{"compound": "manganese osmium oxide MnOsO₄", "space_group": "No. 14", "method": "r2SCAN+U", "heat of formation [eV atom⁻¹]": -1.55}
{"compound": "Ba₂Lu₂O₄Te", "space_group": "No. 2", "method": "DFT-PBE", "heat of formation [eV atom⁻¹]": -2.89}
{"compound": "mercury iodide HgI₂", "space_group": "No. 136", "method": "r2SCAN+D4", "heat of formation [eV atom⁻¹]": -0.31, "observed": "HgI2 (red α, tetragonal, P42/nmc): formation enthalpy = -105.4 kJ/mol"}
{"compound": "Mg₂O(SO₄)", "space_group": "No. 141", "system": "ISPIN = 1", "method": "DFT (r2SCAN)", "heat of formation [eV atom⁻¹]": -2.26}
{"compound": "CuB5Se4", "space_group": "I-4", "method": "DFT (r2SCAN)", "heat of formation [eV atom⁻¹]": 0.08}
{"compound": "NaLiH3", "space_group": "Pm-3m", "method": "DFT (r2SCAN)", "heat of formation [eV atom⁻¹]": 0.11}
{"compound": "nickel manganese chloride NiMnCl₆", "space_group": "No. 148", "method": "DFT (r2SCAN)", "heat of formation [eV atom⁻¹]": -1.00}
{"compound": "Sr2Ru3RhSi4", "space_group": "C222", "method": "DFT (r2SCAN)", "heat of formation [eV atom⁻¹]": -0.81}
{"compound": "Ba(BF4)2", "space_group": "C2/m", "method": "r2SCAN+rVV10", "heat of formation [eV atom⁻¹]": -3.54}
{"compound": "intermetallic Sc₂ZrAl", "space_group": "No. 139", "method": "DFT (r2SCAN)", "heat of formation [eV atom⁻¹]": -0.22}
{"compound": "strontium silver phosphide SrAgP", "space_group": "No. 194", "method": "hybrid DFT (HSE06)", "heat of formation [eV atom⁻¹]": -0.82}
{"compound": "thallium lead tin selenide Tl₂PbSnSe₄", "space_group": "No. 5", "method": "r2SCAN+rVV10", "heat of formation [eV atom⁻¹]": -0.51}
{"compound": "rubidium copper antimonide Rb₃Cu₃Sb₂", "space_group": "No. 166", "system": "ISPIN = 1", "method": "r2SCAN+rVV10", "heat of formation [eV atom⁻¹]": -0.25}
{"compound": "chromium rhenium boride Cr₃ReB₂", "space_group": "No. 43", "system": "ISPIN = 1", "method": "DFT (r2SCAN)", "heat of formation [eV atom⁻¹]": -0.26}
{"compound": "SrB₂O₄", "space_group": "No. 15", "method": "DFT-PBE", "heat of formation [eV atom⁻¹]": -2.71}
{"compound": "silver manganese fluoride Ag₃Mn₂F₇", "space_group": "No. 38", "method": "r2SCAN+U", "heat of formation [eV atom⁻¹]": -2.03}
{"compound": "rubidium sodium gold arsenide Rb₂NaAu₃As₂", "space_group": "No. 160", "method": "r2SCAN+rVV10", "heat of formation [eV atom⁻¹]": -0.49}
{"compound": "beryllium rhenium nitride BeReN₂", "space_group": "No. 186", "method": "DFT (r2SCAN)", "heat of formation [eV atom⁻¹]": -0.37}
{"compound": "černýite (Cu₂CdSnS₄)", "method": "DFT (r2SCAN)", "heat of formation [eV atom⁻¹]": -0.53}
{"compound": "BaSrTeF₂", "space_group": "No. 129", "method": "r2SCAN+rVV10", "heat of formation [eV atom⁻¹]": -3.38}
{"compound": "strontium lanthanum manganese oxide Sr₃La₂Mn₂O₉", "space_group": "No. 107", "method": "r2SCAN+U", "heat of formation [eV atom⁻¹]": -3.00}
{"compound": "Na₂CaGeO₄", "space_group": "No. 121", "method": "DFT (r2SCAN)", "heat of formation [eV atom⁻¹]": -2.21}
{"compound": "rubidium potassium magnesium fluoride RbK₂Mg₂F₇", "space_group": "No. 139", "method": "DFT (r2SCAN)", "heat of formation [eV atom⁻¹]": -3.46}
{"compound": "magnesium nickel ruthenium boride MgNi₂RuB₂", "space_group": "No. 180", "system": "ISPIN = 1", "method": "DFT (r2SCAN)", "heat of formation [eV atom⁻¹]": -0.33}
{"compound": "FeOs2As6", "space_group": "Pnnm", "method": "DFT (r2SCAN)", "heat of formation [eV atom⁻¹]": -0.22}
{"compound": "aluminum vanadium oxide AlVO₄", "space_group": "No. 2", "system": "ISPIN = 1", "method": "DFT (r2SCAN)", "heat of formation [eV atom⁻¹]": -2.80}
{"compound": "manganese nickel phosphide MnNiP", "space_group": "No. 62", "method": "r2SCAN+rVV10", "heat of formation [eV atom⁻¹]": -0.66}
{"compound": "TiCu2Zn", "space_group": "Fm-3m", "method": "DFT (r2SCAN)", "heat of formation [eV atom⁻¹]": -0.19}
{"compound": "Cs₂MnGeF₆", "space_group": "No. 38", "method": "r2SCAN+rVV10", "heat of formation [eV atom⁻¹]": -2.81}
{"compound": "intermetallic Nb₄TcRu₃", "space_group": "No. 229", "method": "DFT-PBE", "heat of formation [eV atom⁻¹]": -0.22}
{"compound": "manganese palladium fluoride MnPd₂F₆", "space_group": "No. 162", "method": "PBE0", "heat of formation [eV atom⁻¹]": -1.89}
{"compound": "FeCr(BO₃)₂", "space_group": "No. 148", "method": "r2SCAN+U", "heat of formation [eV atom⁻¹]": -2.37}